DFT results

1. amorphous InGaZnO4 (a-InGaZnO4), O atom (bonded to 1 In, 1 Ga and 2 Zn; 3.59 Å from the defect) at an O vacancy (charge +2; the missing O was bonded to 1 In, 1 Ga and 2 Zn; nearest metals Zn at 1.9 Å, Ga at 2.1 Å, Zn at 2.5 Å, In at 3.0 Å and Ga at 3.1 Å): r²SCAN (remark: such values missed their lab check; a learned potential made the glass) quadrupole coupling C_Q of ¹⁷O 2.62 MHz, field-gradient asymmetry η 0.28